First-principles data

When thulium cobalt germanide (TmCo6Ge6) (P6/mmm) is calculated with r2SCAN, the ρ is 9.29 g/cm³.
We ran r2SCAN+rVV10 on Er<sub>2</sub>CI<sub>2</sub> (P-3m1) and found that its conduction-band effective mass is 0.48 mₑ.